Formula & System & Functional & Remark & Result \\
\hline
α-cristobalite SiO$_{2}$(101) with 4.9 Q3 silanols (single Si-OH) per nm² & reaction O-WF5* + AlMe3 → O-WMeF4* + AlMe2F (ligand swap with a co-reactant; following O-H* + WF6 → O-WF5* + HF; the grafted W is bonded to one O of the surface), A = 1.63 nm² per surface cell & transition-state theory on r²SCAN+rVV10 & not checked against measurements; a higher saddle may lie on the way; a lower path may exist & log k (base 10, s⁻¹) referenced to the adsorbed state, T = 400 °C 5.6 \\
β-Si3N4(0001) with 6.0 NH2 and 6.0 NH per nm² & reaction N-GaEt2* + N2H4 → N-GaEt(NHNH2)* + C2H6 (co-reactant's ligand exchange; following N-H* + GaEt3 → N-GaEt2* + C2H6; the grafted Ga is bonded to one N and one NH2 of the surface), 1.50 nm² cell & transition-state theory on rev-vdW-DF2//r²SCAN+rVV10 & r2SCAN+rVV10 missed its lab check on barriers & decadic logarithm of the unimolecular rate constant (s⁻¹) for reaction of the adsorbed complex at 100 °C -7.4; decadic logarithm of the unimolecular rate constant (s⁻¹) for reaction of the adsorbed complex at 200 °C -3.0; decadic logarithm of the unimolecular rate constant (s⁻¹) for reaction of the adsorbed complex at 300 °C -0.1; decadic logarithm of the unimolecular rate constant (s⁻¹) for reaction of the adsorbed complex at 400 °C 1.9 \\